Compound & Symmetry & System & observed & Functional & Remark & Result \\
\hline
GeO8Sn3 & #47 & (001) plane strained biaxially by -1.5%, remaining dimensions unchanged & - & LDA & - & electron band mass 0.19 m0 \\
Na2TaNbO6 & P4/mmm & - & - & MACE-MPA-0 (machine-learned potential) & - & isotropic shear modulus μ (Hill approximation) 99.61 GPa; E_Hill 252.8 GPa; C11 391.9 GPa; C12 77.94 GPa; C13 77.12 GPa; C33 395.4 GPa \\
tetragonal BaO3Ti & #99 & (110) plane strained biaxially by +2%, remaining dimensions unchanged & unstrained BaO3Ti (P4mm): smallest direct gap = 3.05 eV (298 K, optical absorption) & BLYP & doubtful: it relaxed to a cell whose proportions differ from the given one's by over 8% & calculated E_g (direct) 2.317 eV \\
Al2BN3 & #156 & external pressure of 6 GPa & - & GGA-PBEsol & - & unit cell dimension a 2.913 Å; c lattice constant 7.153 Å; density 3.374 g cm⁻³; mean NN distance 1.709 Å; minimum distance from N to its nearest neighbors 1.513 Å; maximum first-shell N–neighbour separation r_max 1.870 Å \\
S2Sn & - & atomically thin sheet, biaxially strained in plane by +4% & - & GGA-PBEsol & - & calculated E_g (direct) 1.777 eV \\
AlN3Sc2 & #12 & - & - & GGA-PBE & - & volume per atom 10.6 Å³/atom \\
ClINi & - & atomically thin sheet, biaxially strained in plane by -0.5% & - & LDA+U & doubtful & conduction band minimum below the vacuum level 5.49 eV \\
SbScSeTe2 & - & atomically thin sheet & - & HSE06 & doubtful & IP 6.05 eV \\